Computed values

MoTi2N3 (No. 123) | r2SCAN+rVV10 (remark: doubtful: it includes the strain energy of another functional's geometry) | ΔH_mix relative to MoN (Pm-3m) and TiN (Pm-3m): -23.24 meV per atom